Calculated properties

crystal; symmetry; system; method; result
Nb2Ni; P4/nmm; on the lattice of Nb2Pd; optB86b-vdW; electronic density of states near the Fermi level (within about 0.2 eV) 1.066 states/eV per atom
Na2TlInCl4; Imma; on the lattice of Na2TlInBr4; LDA; CBM effective mass 0.66 m0
As2ClNdO4; P4/mmm; -; MACE-MPA-0 (machine-learned potential); volume 15.0 Å^3/atom
La2Mg6SiGe; Amm2; -; PBEsol; formation enthalpy -0.32 eV atom⁻¹